Formula & Symmetry & Functional & Result \\
\hline
CaNi4SbAs2 & P4/mmm & r2SCAN & lightness (L*) 73; a* coordinate in CIELAB color space 2; b* 4; colour coordinate C* (CIELAB) 5 \\
TiSb$_{3}$P$_{6}$O$_{24}$ & R3 & r2SCAN+U & ΔH$_{f}$ -2.27 eV atom⁻¹ \\
In$_{2}$Ra$_{3}$O$_{5}$F$_{2}$ & I4/mmm & r2SCAN+SOC & energy separation of the spin-split valence bands 0.00 meV; spin-splitting parameter α of the valence band 0.00 eV Å; spin-splitting energy ΔE (CB) 0.00 meV; CB spin-splitting coefficient α 0.00 eV Å \\
CuYBN & P4/nmm & r2SCAN & optical absorption per unit volume of a small spherical particle in water between 400 and 700 nm 36 μm²/μm³; optical absorption per unit volume of a small spherical particle in water between 700 and 1350 nm 7.7 μm²/μm³ \\
K2UO2S2 & C2/m & r2SCAN & average volume per atom 23.1 Å3/atom \\
PuLiRb$_{2}$Cl$_{6}$ & Fm-3m & r2SCAN+U & theoretical direct band gap 2.04 eV; theoretical band gap in the presence of spin-orbit coupling 1.75 eV \\
KAs$_{4}$O$_{6}$At & P6/mmm & r2SCAN+rVV10 & theoretical band gap E$_{g}$ 2.72 eV \\
MgIrO4 & Pnc2 & r2SCAN & 5d-projected electron count per Ir site in the occupied bands 6.1; occupied Ir 5d band centre relative to E$_{F}$ -4.83 eV; 2p-projected electron count per O site in the occupied bands 4.9; occupied O 2p band centre relative to E$_{F}$ -3.60 eV \\
Zn$_{3}$CaGe$_{2}$ & C2/m & r2SCAN & shear modulus 22.3 GPa; modulus of elasticity 60.1 GPa; Poisson's ratio σ 0.34; D$_{calc}$ 5.66 g/cm³; B 63.9 GPa; universal anisotropic index 2.0 \\
TiCoKSe$_{3}$ & P2$_{1}$/m & r2SCAN & electron effective mass for density of states calculations 1.8 m0; effective density of states at the conduction band edge at 300 K 6.1e+19 cm^-3; E(next same-spin CB) − E(lowest CB) 0.06 eV; hole eff. mass 2.2 m0; density-of-states mass m$_{d}$* for holes 4.9 m0; effective DOS N$_{v}$ (T = 300 K) 2.7e+20 cm^-3 \\
Ag$_{4}$RhLa$_{5}$ & P4/mmm & r2SCAN & unscreened intraband plasma energy 3.94 eV; smallest principal value of unscreened ħω_p 3.57 eV; lowest plasmon energy 10.74 eV; α$_{s}$ (opaque sample) 42 %; visible light transmittance of a 10 nm film 30 %; hyperbolic spectral bandwidth Δ(ħω) 0.00 eV \\
UTl$_{2}$S$_{4}$ & Pbam & r2SCAN+rVV10 & 6s-projected electron count per Tl site in the occupied bands 1.9; Tl 6s-band center vs. VBM (occupied states) -3.76 eV; 6p-projected electron count per Tl site in the occupied bands 0.9; 6d-projected electron count per U site in the occupied bands 2.8; 5f-projected electron count per U site in the occupied bands 2.8; U 5f-band center vs. VBM (occupied states) -1.33 eV \\
RhAgTl$_{2}$F$_{6}$ & Fm-3m & r2SCAN+SOC & spin-orbit split-off energy 0.23 eV; energy separation of the spin-split valence bands 0.00 meV; spin-splitting parameter α of the valence band 0.00 eV Å; spin-splitting energy ΔE (CB) 0.00 meV; CB spin-splitting coefficient α 0.00 eV Å \\
Cr$_{2}$AgO$_{6}$ & P-1 & r2SCAN+U & average Ag Bader charge 0.94 e; average Cr Bader charge 2.15 e; average O Bader charge -0.87 e \\
In$_{3}$BiTe$_{4}$ & Immm & r2SCAN+rVV10 & K$_{0}$ 47 GPa \\
TaGd$_{2}$NaO$_{6}$ & P2$_{1}$/c & r2SCAN & average Na Bader charge 0.87 e; average Gd Bader charge 2.17 e; average Ta Bader charge 2.98 e; average O Bader charge -1.36 e \\
W$_{4}$MgSr$_{6}$O$_{18}$ & P1 & HSE06 & theoretical band gap E$_{g}$ 2.00 eV \\
Ti$_{2}$HfAs & Cmcm & r2SCAN & magnetic moment 0.00 μB/atom \\
Heusler SnNbCo$_{2}$ & - & r2SCAN & Co–Nb nearest-neighbor distance 2.67 Å; Co–Sn nearest-neighbor distance 2.67 Å \\
ZrPd$_{2}$Te$_{4}$ & Cmcm & r2SCAN & average Pd Bader charge -0.09 e; average Zr Bader charge 1.68 e; average Te Bader charge -0.37 e \\
NaLi3Np2S6 & C2/m & r2SCAN shifted to the HSE06 gap & 589 nm refractive index for polarization 16° off the c-axis 2.48; RI at 589 nm (vibration direction 17° from b) 2.66; refractive index at 589 nm in a direction 33° from the a axis 2.79 \\
CuZrGe & Pnma & r2SCAN & intensity reflection coefficient at 450 nm 46 %; intensity reflection coefficient at 550 nm 48 %; intensity reflection coefficient at 633 nm 50 %; intensity reflection coefficient at 650 nm 49 % \\
In$_{3}$Ir$_{2}$La$_{3}$ & P-62m & r2SCAN & La 5d contribution to N(E$_{F}$) in states per eV per La atom 0.61; La 4f contribution to N(E$_{F}$) in states per eV per La atom 0.11; Ir 5d contribution to N(E$_{F}$) in states per eV per Ir atom 0.44; In 5s contribution to N(E$_{F}$) in states per eV per In atom 0.051; In 5p contribution to N(E$_{F}$) in states per eV per In atom 0.70 \\
Al$_{2}$Ni$_{8}$Si & C2/m & r2SCAN & unscreened intraband plasma energy 4.27 eV; smallest principal value of unscreened ħω_p 3.90 eV; lowest plasmon energy 18.68 eV; plasmonic FOM (−Re ε/Im ε) at 633 nm 0.48; α$_{s}$ (opaque sample) 36 %; visible light transmittance of a 10 nm film 28 % \\
RbAgN$_{2}$O$_{6}$ & P2$_{1}$/c & r2SCAN & C46 1.1 GPa \\
OsSr$_{2}$LiN$_{4}$ & P2$_{1}$/m & r2SCAN & hole eff. mass (b direction) 1.6 m0; effective hole mass along a direction tilted 12° from the c axis 6.4 m0; effective hole mass along a direction tilted 12° from the normal to the b–c plane 29 m0 \\
Cu6NbO8 & F222 & r2SCAN+U & magnetic moment 0.07 μB/atom \\
Zn$_{15}$Nb & P-6m2 & r2SCAN & real dielectric function ε$_{1}$(633 nm) -11; imaginary part of the dielectric function at 633 nm 35 \\
AlBaRbH$_{6}$ & F-43m & r2SCAN & ΔH$_{f}$ -0.45 eV atom⁻¹ \\
CuLa$_{2}$Sb$_{4}$ & P-4m2 & r2SCAN+rVV10 & average La Bader charge 1.51 e; average Cu Bader charge -0.29 e; average Sb Bader charge -0.69 e \\
Al$_{5}$Sc & Cmmm & r2SCAN & mean Bader basin volume V$_{Bader}$ of Sc 11.6 Å^3; mean Bader basin volume V$_{Bader}$ of Al 17.9 Å^3 \\
In$_{2}$MnF$_{5}$ & Pbcn & HSE06 & theoretical band gap E$_{g}$ 0.44 eV \\